Calculated properties

HF-adsorbed Ge(100) (θ = 3.1 HF/nm², clean starting surface: p(2×2), buckled dimers) (1.28 nm² cell) was studied in r2SCAN+rVV10 (remark: from a provisional projection), where its mean ICOHP of the intact back bonds to Ge before the modification (surface Ge bonded to 1 F of the added atoms) equals -4.59 eV and its mean ICOHP of the intact back bonds to Ge after the modification (surface Ge bonded to 1 F of the added atoms) equals -5.14 eV.